Q: What does DFT (r2SCAN) give for an extra Rh atom in amorphous GeS2 (charge +1, mean over cells' lowest sites) (remark: a learned potential made the glass; the guest binds to a flaw of the glass in some cells)?
A: The Bader charge of Rh is 0.17 e and the net spin moment is 0.0 μB.

Q: What does DFT (r2SCAN) give for an Rh atom dissolved interstitially in amorphous ZrO2 (charge 0 e, most stable site in each amorphous cell, cell-averaged) (remark: a learned potential made the glass)?
A: The Bader charge of Rh is 0.22 e and the net spin moment is 1 μB.

Q: What does DFT (r2SCAN) give for an Rh atom dissolved interstitially in amorphous La2Si2O7 (charge 0 e, most stable site in each amorphous cell, cell-averaged) (remark: a learned potential made the glass)?
A: The Bader charge of Rh is 0.10 e and the net spin moment is 1 μB.

Task: estimate the DFT (r2SCAN) result for an extra Rh atom in amorphous Nb2O5 (charge 0, mean over cells) (remark: a learned potential made the glass).
Answer: Bader charge of Rh (at the transition state of migration) 0.48 e, net spin moment (at the transition state of migration) 1 μB, distance from Rh to its nearest atom (at the transition state of migration) 2.08 Å and strain energy of the glass (at the transition state of migration) 0.90 eV

Q: What does r²SCAN on r²SCAN+rVV10 geometries give for a surface Rh atom (bonded to H and 9 Rh, and to C of the adsorbate; 0.1 Å above the adsorbate-free surface's top heavy atom) beside the adsorbed product of the step OMe* → O* + CH3* (earlier: OMe is adsorbed alone) on bare Rh(111) (coverage 1.01 per nm²) (remark: the product may have lower forms)?
A: The Bader charge of Rh (ground state) is 0.05 e and the Bader charge of Rh (with the core hole, counting its charge) is -0.07 e.

Q: What does DFT (r2SCAN) give for Rh diffusing by the vacancy mechanism in hexagonal NbN [P-6m2] (replacing nitrogen, with a nitrogen-site vacancy as its partner)?
A: The Bader charge of Rh (at the transition state) is -0.82 e, the magnetic moment of Rh (at the transition state) is 0 μB, the relaxation volume (at the transition state) is 16.6 Å³, the shortest Rh-N distance (at the transition state) is 2.11 Å and the shortest Rh-Nb distance (at the transition state) is 2.31 Å.

Task: estimate the DFT (r2SCAN) result for Rh replacing B (Rh_B) in hexagonal HfB2 [P6/mmm].
Answer: Bader charge of Rh -1.50 e, magnetic moment of Rh 0 μB, relaxation volume 16.4 Å³, shortest Rh-B distance 2.01 Å and shortest Rh-Hf distance 2.59 Å

Q: What does DFT (r2SCAN) give for amorphous silicon oxycarbide with 9% C and without H, containing one interstitial Rh atom (total charge 0, sample mean over the set of cells) (remark: the glass is a bond-switching model)?
A: The Bader charge of Rh (at the start of migration) is -0.31 e, the net spin moment (at the start of migration) is 1 μB, the distance from Rh to its nearest atom (at the start of migration) is 2.09 Å and the strain energy of the glass (at the start of migration) is 3.59 eV.